Computed values

cubic Ru [Fm3̄m], tensile loading in the [210] direction, uniaxial stress state / r2SCAN (remark: past the first instability in r2SCAN) / separation of the neighboring ruthenium atoms pulled apart most under tensile loading to 20% strain: 3.158 Å